DFT results

Within r2SCAN, an O atom (bonded to 2 In and 1 Zn; 3.69 Å from the defect) at an O vacancy (charge +2; the missing O was bonded to 3 In and 1 Zn; nearest metals Zn at 2.0 Å, In at 2.2 Å, In at 2.6 Å, Zn at 2.8 Å and In at 3.2 Å) in a-InGaZnO (In:Ga:Zn = 2:1:2) (remark: such values missed their lab check; a learned potential made the glass; the sign means little, as η is near 1) is found to have an oxygen-17 quadrupolar coupling C_Q of -3.85 MHz and a quadrupolar asymmetry of 0.96.

Within r2SCAN, selenium-site phosphorus in zinc monoselenide (spin-polarized, total moment 0 μB at charge state +1 and 1 μB at charge state 0) (remark: one charge would lose its carrier to a band) is found to have a generalised configuration coordinate offset ΔQ between the +1 and 0 charge states of 13.49 amu^½ Å and a largest single-atom relaxation between charge states +1 and 0 of 0.86 Å.

Within HSE06, a regular Si-O bond near the interface of amorphous SiO2 on β-Ga2O3(-201) (1.7 Å into the amorphous SiO2 from interface 1, total charge 0, reaction: Si-O + HF → Si-F + H-O) (remark: one path at one site in one model; the bonds that change differ from those named; an end point may not be fully relaxed; the top is that of the reactants' approach, before the bond breaks; the reactants have a lower arrangement; not checked against measurements) is found to have a forward barrier height of 0.87 eV.

Within r2SCAN+rVV10, the reaction Ta-N + H2 → Ta-H + H-N of one molecule with one Ta-N bond in Ta$_3$N$_5$ (amorphous) (one typical site: 2.01 Å bond, attacked Ta with 6 N neighbors, leaving N with 4 Ta neighbors, angles to the bond 87°, 94° and 152°) (remark: not checked against measurements; a learned potential made the glass; the search is unsure in glasses with a metal) is found to have an encounter complex energy relative to the infinitely separated molecule and glass of 0.31 eV.